Compound, Case, Functional, Remark, (+2/0) charge transition level above the a-InGaZn4O7 VBM [eV], "E_C − E_t (+2/0, a-InGaZn4O7) [eV]", (+2/0) charge transition level above the a-Al2O3 VBM [eV], "E_C − E_t (+2/0, a-Al2O3) [eV]"
O interstitial near the amorphous Al2O3/amorphous InGaZn4O7 interface, "host a-Al2O3, depth from interface 2: 5.4 Å, bonded neighbors: 1 O at q = +2, 4 Al at q = -2", HSE, one site in one model; the glass itself may hold the carrier; the defect moves or rebonds away from this site; this method missed its lab check, 0.89, 1.58, 0.69, 4.75